First-principles data

crystal & space group & case & method & remark & electronic density of states near the Fermi level (within about 0.4 eV) [states/eV per atom] \\
\hline
Ru$_{2}$Cl$_{3}$Br$_{3}$ & Amm2, No. 38 & - & DFT-r2SCAN & doubtful & 0.575 \\
CuInSe$_{2}$ (copper indium diselenide) & R3m, No. 160 & I incorporated on the Se sublattice (next to 1 Cu and 3 In), 25% I substitution & PBE+D3 & doubtful & 0.427 \\